LDA run on RbBeCl3 in Cmc21, (010) surface, 20.6 Å film finished: electron affinity = 2.2 eV